* AlCo3Si5 in C2/c, (100) surface, 11.4 Å film: HSEsol (remark: doubtful: it includes the strain energy of another functional's geometry) surface energy 2.1 J/m²
* YMg5Ca2 in I4/mmm, (100) surface, 8.0 Å film: DFT (PBEsol) surface energy 0.8 J/m²
* Al6Au2Pd in Immm, (100) surface, 6.3 Å film: r2SCAN+SOC surface energy 1.4 J/m²
* GaY6Te5 in C2/m, (010) surface, 12.8 Å film: r2SCAN meta-GGA surface energy 0.7 J/m²